DFT results

TeSe5 in C2 | HSE06 with spin-orbit coupling | offset of the lowest direct bandgap above the fundamental bandgap (HSE06 hybrid functional with spin–orbit interaction): 0.06 eV | SOC-induced band gap narrowing (HSE06): 0.07 eV
Bi2MgTiO6 in R3 | HSE06 with spin-orbit coupling | offset of the lowest direct bandgap above the fundamental bandgap (HSE06 hybrid functional with spin–orbit interaction): 0.07 eV | SOC-induced band gap narrowing (HSE06): 0.35 eV
rock-salt BaO in Fm-3m | HSE06 with spin-orbit coupling | offset of the lowest direct bandgap above the fundamental bandgap (HSE06 hybrid functional with spin–orbit interaction): 0.00 eV | SOC-induced band gap narrowing (HSE06): 0.04 eV
tetragonal PbSrSe2 in P4/mmm | HSE06 with spin-orbit coupling | offset of the lowest direct bandgap above the fundamental bandgap (HSE06 hybrid functional with spin–orbit interaction): 0.00 eV | SOC-induced band gap narrowing (HSE06): 0.78 eV
orthorhombic CdBa2Sb2 in Cmc21 | HSE06 with spin-orbit coupling | offset of the lowest direct bandgap above the fundamental bandgap (HSE06 hybrid functional with spin–orbit interaction): 0.00 eV | SOC-induced band gap narrowing (HSE06): 0.17 eV
orthorhombic Hg2MgS3 in Imm2 | HSE06 with spin-orbit coupling | offset of the lowest direct bandgap above the fundamental bandgap (HSE06 hybrid functional with spin–orbit interaction): 0.00 eV | SOC-induced band gap narrowing (HSE06): 0.01 eV
monoclinic BaAs2 in Pc | HSE06 with spin-orbit coupling | offset of the lowest direct bandgap above the fundamental bandgap (HSE06 hybrid functional with spin–orbit interaction): 0.03 eV | SOC-induced band gap narrowing (HSE06): 0.01 eV
monoclinic ZnCu2SiTe2S2 in C2 | HSE06 with spin-orbit coupling | offset of the lowest direct bandgap above the fundamental bandgap (HSE06 hybrid functional with spin–orbit interaction): 0.01 eV | SOC-induced band gap narrowing (HSE06): 0.13 eV
rhombohedral InSiSe3 in R-3 | HSE06 with spin-orbit coupling | offset of the lowest direct bandgap above the fundamental bandgap (HSE06 hybrid functional with spin–orbit interaction): 0.25 eV | SOC-induced band gap narrowing (HSE06): 0.01 eV
orthorhombic ZnCu2SiSe2S2 in Pmn21 | HSE06 with spin-orbit coupling | offset of the lowest direct bandgap above the fundamental bandgap (HSE06 hybrid functional with spin–orbit interaction): 0.00 eV | SOC-induced band gap narrowing (HSE06): 0.01 eV
monoclinic ScB3O6 in C2 | HSE06 with spin-orbit coupling | offset of the lowest direct bandgap above the fundamental bandgap (HSE06 hybrid functional with spin–orbit interaction): 0.30 eV | SOC-induced band gap narrowing (HSE06): 0.00 eV
K2AuSb in Cmcm | HSE06 with spin-orbit coupling | offset of the lowest direct bandgap above the fundamental bandgap (HSE06 hybrid functional with spin–orbit interaction): 0.12 eV | SOC-induced band gap narrowing (HSE06): 0.09 eV